Simulation summary

crystal, symmetry, system, theory, remark, result, expt.
HfZrZnN, C2/m, -, HSE12s, -, calculated band-gap energy 0.00 eV, -
zinc-blende aluminum nitride, -, -, N12, -, average ε_∞ 4.540; directionally averaged long-wavelength refractive index 2.131; optical anisotropy Δn (n_e − n_o) 0.000, electronic permittivity = 4.2 (zinc blende); AlN (P63mc): refractive index = 2.15 (infrared)
Ge2Si, I4_1/amd, -, HSE, -, "calculated direct gap E_g,dir 1.083 eV", -
CsRb2Ir3S6, Cm, -, HSE, -, formation energy from the elements -0.82 eV atom⁻¹, -
BaZnGa, P6_3/mmc, on the lattice of SrZnGa, GGA-PBEsol, -, DOS near E_F (about ±0.2 eV) 0.972 states/eV per atom; isotropically averaged Drude plasma energy 3.643 eV; intraband plasma frequency ω_p (E ∥ ab) 3.419 eV; intraband plasma frequency ω_p (E ∥ c) 4.053 eV; mean ρ_0 × λ over crystal directions 15.06 10⁻¹⁶ Ω m²; resistivity–mean free path product in the basal plane 18.70 10⁻¹⁶ Ω m², -
Cs3SO4H, P-43m, -, PBEsol+D3, without LO-TO splitting, highest Γ-point phonon frequency 1035 cm⁻¹, -
Si7C, Pmm2, -, SevenNet-0 (machine-learned potential), -, volume per atom 17.3 Å3/atom, -
ZrTiCu4In2, P4/mmm, -, OFR2, -, volume per atom 15.4 Å3/atom, -
SnPbSi6, P-42m, -, PET-OMAD-S (machine-learned potential), without LO-TO splitting, highest Γ-point phonon frequency 446 cm⁻¹, -
HfV4Se10, P-3m1, -, r²SCAN+rVV10, without LO-TO splitting, highest Γ-point phonon frequency 299 cm⁻¹, -
AlBN2, P3m1, +6.75% shear strain between [11-20] and [1-100], GGA-PBEsol, -, strain energy 15.14 meV/atom; shear stress 8.142 GPa, -
Ca2LuS3, P-3m1, -, HSE, -, formation energy from the elements -2.21 eV atom⁻¹, -
CsBi2F7, Cmmm, +1.5% uniaxial strain along [001], SOGGA, -, "calculated direct gap E_g,dir 3.535 eV", -
Hf4N3, I4/mmm, -, OFR2, -, DOS near E_F (about ±0.2 eV) 0.437 states/eV per atom, -
WTaSi2C4, P3m1, -, rev-vdW-DF2, -, calculated band-gap energy 0.00 eV, -
NbSe2Cl2, C2/m, -, r²SCAN+D3(BJ), without LO-TO splitting, highest Γ-point phonon frequency 354 cm⁻¹, -